Q: What does r2SCAN+U give for triclinic Mg2MnCrO6 (P1)?
A: The density is 4.29 g/cm³ and the energy above competing phases is 47 meV/atom.

Q: What does PBE give for hexagonal KPbLuF6 (P-6)?
A: The density is 6.77 g/cm³, the energy above competing phases is 39 meV/atom and the cohesive energy is 4.84 eV/atom.

Task: estimate the PBE result for trigonal LiYNi2P2 (P-3m1).
Answer: density 5.43 g/cm³, energy above competing phases 4 meV/atom, cohesive energy 4.69 eV/atom and states at Fermi level 0.54 per eV per atom

Task: estimate the PBE result for tetragonal MnZn3 (P4/mmm).
Answer: density 7.51 g/cm³, energy above competing phases -8 meV/atom, cohesive energy 1.83 eV/atom and states at Fermi level 0.38 per eV per atom

Task: estimate the r2SCAN+U result for triclinic YCrVO7 (P1).
Answer: density 3.06 g/cm³ and energy above competing phases 62 meV/atom

Task: estimate the r2SCAN result for hexagonal YZnGa (P63/mmc).
Answer: density 6.17 g/cm³, energy above competing phases 36 meV/atom, cohesive energy 3.45 eV/atom and states at Fermi level 0.58 per eV per atom

Q: What does r2SCAN give for hexagonal SrAgP (P-6m2)?
A: The density is 5.31 g/cm³, the energy above competing phases is 45 meV/atom, the cohesive energy is 3.53 eV/atom and the states at Fermi level is 0.10 per eV per atom.

Q: What does r2SCAN give for monoclinic SbO(PO4) (C2/c)?
A: The density is 4.43 g/cm³, the energy above competing phases is -105 meV/atom and the cohesive energy is 4.82 eV/atom.

Task: estimate the r2SCAN+rVV10 result for tetragonal Tl2HgTe4 (I-42d) (non-spin-polarized).
Answer: density 6.89 g/cm³ and cohesive energy 2.29 eV/atom

Task: estimate the r2SCAN+rVV10 result for CsInCrSe3 (Cmcm).
Answer: density 4.80 g/cm³, energy above competing phases 104 meV/atom and cohesive energy 3.46 eV/atom

Q: What does r2SCAN+D4 give for LiBi3O4I2 (Cmcm)?
A: The density is 7.61 g/cm³.

Q: What does r2SCAN+rVV10 give for tetragonal NdVO4?
A: The density is 4.98 g/cm³ and the energy above competing phases is -233 meV/atom.

When NbN (Fm-3m) is measured, the density is 8.4 g/cm³ (fcc, 298 K) and the cohesive energy is 7.405 eV per atom (NaCl type).
Task: estimate the r2SCAN result for NbN (Fm-3m).
Answer: density 8.27 g/cm³, energy above competing phases 229 meV/atom, cohesive energy 6.70 eV/atom and states at Fermi level 0.44 per eV per atom

Task: estimate the PBE result for hexagonal LiCa2Sb (P63/mmc).
Answer: density 2.72 g/cm³, energy above competing phases 133 meV/atom, cohesive energy 2.61 eV/atom and states at Fermi level 0.15 per eV per atom

Task: estimate the PBE result for RbScS2 (R-3m).
Answer: density 3.28 g/cm³, energy above competing phases -94 meV/atom and cohesive energy 4.48 eV/atom

In experiments on LiSrAlF6 (P-31c), the density is 3.45 g/cm³ (trigonal, 300 K).
Q: What does r2SCAN give for LiSrAlF6 (LiSAF)?
A: The density is 3.43 g/cm³, the energy above competing phases is -5 meV/atom and the cohesive energy is 5.23 eV/atom.

Q: What does r2SCAN give for orthorhombic BaNi5As3 (Cmcm)?
A: The density is 7.83 g/cm³, the energy above competing phases is 15 meV/atom, the cohesive energy is 4.31 eV/atom and the states at Fermi level is 0.55 per eV per atom.

Q: What does r2SCAN give for rhombohedral Y2Co3Zn14 (R-3m)?
A: The density is 7.47 g/cm³, the energy above competing phases is 13 meV/atom, the cohesive energy is 2.51 eV/atom and the states at Fermi level is 0.42 per eV per atom.

Task: estimate the r2SCAN result for orthorhombic HfCoAs (Pnma).
Answer: density 11.81 g/cm³, energy above competing phases -4 meV/atom, cohesive energy 5.42 eV/atom and states at Fermi level 0.10 per eV per atom

Q: What does r2SCAN+rVV10 give for orthorhombic ZnCo2F6 (Immm)?
A: The density is 5.42 g/cm³, the energy above competing phases is 52 meV/atom and the cohesive energy is 4.21 eV/atom.

Task: estimate the r2SCAN+rVV10 result for tetragonal LiAlI4 (P-42c).
Answer: density 3.89 g/cm³, energy above competing phases 7 meV/atom and cohesive energy 2.84 eV/atom

Task: estimate the r2SCAN+rVV10 result for trigonal LiCoSe2 (P-3m1).
Answer: density 5.68 g/cm³, energy above competing phases 14 meV/atom and cohesive energy 3.74 eV/atom

Task: estimate the r2SCAN+U result for MnRuO4 (I41md).
Answer: density 6.11 g/cm³ and states at Fermi level 0.094 per eV per atom

Q: What does r2SCAN give for LiLuO2 (I41/amd)?
A: The density is 7.45 g/cm³ and the energy above competing phases is 8 meV/atom.